DFT results

compound  space group  system  theory  DOS within ~0.4 eV of EF [states/eV per atom]  strain energy [meV atom⁻¹]  τ [GPa]
Ti₂Mo₂S₅Se₃  No. 156  +1.12% [11-20]/[1-100] shear strain  HSE06+D3(BJ)  0.116  0.502  0.784